DFT results

RPBE gives C diffusion along the Σ5 (001) twist grain boundary in bcc Mo (remark: the same calculation in r2SCAN missed its lab check) a segregation energy from its most stable site in bulk Mo (negative if bound) of -2.69 eV.